r2SCAN with semicore states run on reduced-density amorphous InGaZnO4 (ρ = 4.75 g cm⁻³), Ga atom (bonded to 4 O at 1.82 to 1.86 Å), defect-free, quenched sample 2 (remark: such values missed their lab check; a learned potential made the glass) finished: quadrupole interaction constant C_Q of the ⁷¹Ga nucleus = -17.9 MHz